Computed values

Compound & Symmetry & Method & Remark & Conductivity-to-relaxation-time ratio (undoped, a direction, 600 K) [×10¹⁸ per Ω m s] & Conductivity-to-relaxation-time ratio (undoped, a direction, 900 K) [×10¹⁸ per Ω m s] & Intrinsic electrical conductivity in the b direction divided by the relaxation time at 600 K [×10¹⁸ per Ω m s] & Intrinsic electrical conductivity in the b direction divided by the relaxation time at 900 K [×10¹⁸ per Ω m s] & Conductivity-to-relaxation-time ratio (undoped, c direction, 600 K) [×10¹⁸ per Ω m s] & Conductivity-to-relaxation-time ratio (undoped, c direction, 900 K) [×10¹⁸ per Ω m s] \\
\hline
rubidium yttrium copper sulfide (RbY₂CuS₄) & Cmcm & r2SCAN + spin-orbit coupling & The undoped crystal's own electrons and holes change the coefficient by 10 μV/K or more up to 10¹⁸ per cm³ at 900 K, and the second set's often at heavier doping and lower temperature too. Those values hang on the gap, and on giving electrons and holes the same relaxation time. r2SCAN usually makes a gap too narrow. HSE06 gives these bands a gap of 1.98 eV & 0.00011 & 0.012 & 2.7e-05 & 0.0026 & 1.6e-05 & 0.0012 \\